First-principles data

Within r2SCAN+rVV10, MnPSe₃ (manganese phosphorus triselenide) (R3̄) is found to have a magnetization M of 0.00 μB per atom.

CaCuSi (P6₃/mmc) was studied in DFT-r2SCAN, where its mass density equals 3.63 g cm⁻³, its ΔE vs. competing phases equals 11 meV per atom, its cohesive energy equals 3.97 eV atom⁻¹ and its D(EF) equals 0.62 per eV per atom.

Ti2VB4C (R-3m) was studied in DFT-r2SCAN, where its magnetization M equals 0.00 μB per atom.

Within DFT-r2SCAN, Ca₂WO₂N₂ (Imma) is found to have a maximum phonon frequency ω_max at the Gamma point (no NAC) of 965 1/cm, a position of the strongest Raman peak between 700 and 1400 cm⁻¹ of 965 1/cm, a Raman scattering efficiency of the strongest peak in the 700–1400 cm⁻¹ range of 279.2 10⁻⁹ per cm and steradian, a total Raman scattering efficiency in the 700–1400 cm⁻¹ range (excluding LO modes) of 350.1 10⁻⁹ per cm and steradian and a peak area of the strongest Raman mode in the 700–1400 cm⁻¹ region normalized to the area of the entire spectrum of 25 %.

CaGa₂As₂ (R3̄m) was studied in DFT-HSE06, where its calculated bandgap energy equals 0.40 eV.

PbBiTe (P3m1) (compare: mixture) was studied in DFT-PBEsol, where its volume calculated with the PBEsol functional equals 32.19 A^3/atom and its formation energy calculated with the PBEsol functional equals 0.008 eV atom⁻¹.

Within rev-vdW-DF2, TaOI2 (C2/m) is found to have a magnetization M of 0.00 μB per atom.

In the lab, InTe (tetragonal, I4/mcm) shows an electron mass of 0.09 m_e. Within DFT-r2SCAN, InTe (indium monotelluride) (R3m) is found to have an electron band mass of 0.15 m_0.